First-principles data

MgSi₈Sr₃ (space group R32, rhombohedral) | r2SCAN | formation enthalpy -0.26 eV atom⁻¹
CsNbO₆U (space group P2₁/c, monoclinic) | r2SCAN | formation enthalpy -3.03 eV atom⁻¹